RPBE + harmonic transition-state theory on rescaled rev-vdW-DF2 geometries and vibrations predicts that inward diffusive transport of C at the mixed Ni–Si termination of NiSi(010) (axes b < a < c, 1.7 C atoms/nm², from its most stable site up to 2.15 Å deep to that 2.15 to 4.3 Å deep) (remark: not checked against measurements; a host atom moved far off its site; the saddle leads to a state with a displaced host atom) has a decadic logarithm of the 200 °C rate coefficient in s⁻¹ of -4.2, a decadic logarithm of the 300 °C rate coefficient in s⁻¹ of -1.2 and a decadic logarithm of the 400 °C rate coefficient in s⁻¹ of 0.9.
r2SCAN ΔSCF on r2SCAN+rVV10 geometries predicts that an Al atom (in CH3AlCl; bonded to C and Cl, and to 3 O of the surface) of the adsorbed product of the step O-H* + AlMe2Cl → O-AlMeCl* + CH4 on hydroxylated monoclinic ZrO₂ (001) facet with 7.5 μ-OH groups per nm² (coverage 0.93 per nm²) (remark: not checked against measurements; the product may have lower forms) has an Al 2p3/2 core-level shift with respect to Al bound to 2 C and Cl in gaseous dimethylaluminum chloride of -2.00 eV, an Al 2p3/2 initial-state shift with respect to Al bound to 2 C and Cl in the gas-phase AlMe2Cl molecule of -0.61 eV and a final-state part of the Al 2p3/2 binding-energy shift vs. Al bonded to 2 C and Cl in gas-phase AlMe2Cl of -1.39 eV.